{"formula": "gas-phase reaction of Al(CH3)3 with (CH3)2NNH2 to form Al(CH3N(CH3)NH)(CH3)2 by proton transfer and CH4 elimination", "xc": "ωB97X-D3(BJ)", "newly formed Al–N bond distance in product 1 [Å]": 1.84, "MBO(Al–N) for the new bond in the first product": 1.35, "Al Hirshfeld charge (first product) [e]": 0.50, "length of the new hydrogen–carbon bond in the second reaction product [Å]": 1.10, "Mayer bond order of the new H-C bond in the second product": 1.00}
{"formula": "the product complex of the gas-phase ligand exchange Hf(N(CH3)2)3Cp + AlH3 → HfH(N(CH3)2)2Cp + AlH2(N(CH3)2)", "case": "singlet", "xc": "ωB97X-D3(BJ)", "Al-N bond distance (bond that forms during the reaction) [Å]": 1.92, "Al-N Mayer bond order (bond formed by the reaction)": 0.67}